| compound | symmetry | case | theory | remark | substitution energy E_sub [eV] |
|---|---|---|---|---|---|
| Pb5SnS3Se3 | Pmm2, #25 | Cl(S) (site 1 of 3), 1 of 12 replaced | SevenNet-l3i5 (machine-learned potential) | - | -0.64 |
| NbMo2CrN4 | P3m1, #156 | B(N) (next to 6 Mo), 1 of 16 replaced | MS0 | doubtful: it includes the strain energy of another functional's geometry | 0.34 |
| MgPt5As | P4/mmm | Sb substituting for As, 1 in 4 | DFT (LDA) | doubtful: it includes the strain energy of another functional's geometry | 0.36 |
| HfRuRhIn | F-43m, #216 | Ga(In), 1 of 8 replaced | SevenNet-l3i5 (machine-learned potential) | - | -0.33 |
| YRuGa3 | Pm-3m, #221 | Zn(Ga) (10-fold site), 1 of 18 replaced | PET-OMAD-S (machine-learned potential) | - | 0.43 |
| Ga4As3Sb | I-42m | Pb substituting for Ga, 1 in 20 | r²SCAN+SOC | doubtful: it includes the strain energy of another functional's geometry | 1.82 |
| ZrTiMoCu | F-43m | Hf substituting for Ti, 1 in 8 | MACE-MPA-0 (machine-learned potential) | - | -0.04 |
| TiIr2Ga | P4/mmm, #123 | Sn(Ga), 1 of 8 replaced | DFT-HSE06 | doubtful: it includes the strain energy of another functional's geometry | 1.19 |
| Zr6C2NSe3 | C2/m, #12 | Cl(Se) (site 1 of 2), 1 of 9 replaced | DFT-HSE06 | - | 0.63 |
| InGa5P4As2 | C222, #21 | Se(As), 1 of 4 replaced | DFT-HSE06 | doubtful: it includes the strain energy of another functional's geometry | 0.89 |
| LiBa2RuO6 | R-3m, #166 | Ca(Li), 1 of 4 replaced | DFT-r2SCAN | - | -2.57 |
| SrMgZn | P-6m2, #187 | Cd(Zn), 1 of 12 replaced | r²SCAN+D3(BJ) | - | -0.28 |
| Ag3PSe4 | Pmn21 | Au substituting for P, 1 in 4 | optB88-vdW | doubtful: it includes the strain energy of another functional's geometry | 1.50 |
| Ga5AlN4P2 | R3, #146 | B(Ga) (next to 4 N), 1 of 10 replaced | PET-OMat-S (machine-learned potential) | - | 2.62 |
| FeCo7Ni2 | P-1, #2 | Mn(Co) (next to 9 Co, 1 Fe and 2 Ni), 1 of 21 replaced | DFT-r2SCAN | - | -0.06 |
| tetragonal yttrium dicarbide | I4/mmm, #139 | P(C), 1 of 16 replaced | DFT-r2SCAN | - | 0.70 |